DFT results

| Formula | System | Functional | Remark | Result |
|---|---|---|---|---|
| nitrided SiO2 on the (11-20) face of 4H-SiC | Si atom (bonded to 1 O at 1.63 Å, 2 C at 1.78 to 1.91 Å and 1 N at 1.79 Å; 1.8 Å from the defect's centre; 0.8 Å into the 4H-SiC from the interface) at a C dangling bond (backed by three Si) (charge -1; 0.7 Å into the 4H-SiC from the interface) in a stack | HSE06 ΔSCF | atoms' shifts narrowly missed their lab check; one small model of the interface; the frozen core made Si's shifts 12% too large in test molecules | shift in the silicon 2p core-electron binding energy from its mean inside the pristine 4H-SiC -0.21 eV |
| SiO2 on Si(001) | Si atom (bonded to 1 N at 1.83 Å and 3 Si at 2.36 to 2.45 Å; bonded to the added N; 1.9 Å into the Si from the interface) at a Si dangling bond (backed by three Si, a model of the Pb1 centre) with N in place of the Si (charge 0; 1.2 Å into the Si from the interface) in a stack | HSE06 ΔSCF | atoms' shifts narrowly missed their lab check; one small model of the interface; the frozen core made Si's shifts 12% too large in test molecules | Si 2p XPS chemical shift from the mean binding energy inside the defect-free silicon 0.92 eV |
| SiO2 on Si3N4 | Si atom (bonded to 1 O at 1.61 Å, 2 N at 1.67 to 1.80 Å and 1 Cl at 2.02 Å; bonded to the added Cl; 0.8 Å into the amorphous Si3N4 from the interface) at a Si dangling bond (backed by two N and one O) with added Cl (charge 0; 0.1 Å into the amorphous SiO2 from the interface) in a stack | PBEsol ΔSCF on HSE06 geometries | atoms' shifts narrowly missed their lab check; one small model of the interface; the frozen core made Si's shifts 12% too large in test molecules | Si 2p BE shift (reference: mean peak position inside the amorphous Si3N4, defect absent) 0.65 eV; ΔE_init(Si 2p) relative to the mean binding energy inside defect-free a-Si3N4 0.43 eV; core-hole relaxation contribution to the Si 2p chemical shift vs. the defect-free a-Si3N4 interior average 0.22 eV |
| amorphous SiO2 with an amorphous Al2O3 overlayer | Si atom (bonded to 4 O at 1.58 to 1.81 Å; 2.8 Å from the defect's centre; 0.4 Å into the amorphous SiO2 from the interface) at an O vacancy (charge +2; 1.7 Å into the amorphous SiO2 from the interface) in a stack | HSE06 ΔSCF | atoms' shifts narrowly missed their lab check; one small model of the interface; atoms move off their sites; not converged with the cell's size; the frozen core made Si's shifts 12% too large in test molecules | Si 2p BE shift (reference: mean peak position inside the amorphous SiO2, defect absent) 1.09 eV |